At the rVV10 level, GeSc3SbS7 (P3m1) shows a density ρ of 3.444 g/cm³, an average nearest-neighbour interatomic distance of 2.604 angstrom, an a of 3.809 angstrom, a c lattice constant of 21.25 angstrom and a Sc-site bond length averaged over the 6 nearest neighbours of 2.639 angstrom.

According to DFT (PBEsol), Hg2GaAlO4 (P-3m1, #164) has a density ρ of 9.266 g/cm³, an average nearest-neighbour interatomic distance of 2.062 angstrom, an a of 2.951 angstrom, a c lattice constant of 13.35 angstrom and a Hg-site bond length averaged over the 2 nearest neighbours of 2.360 angstrom.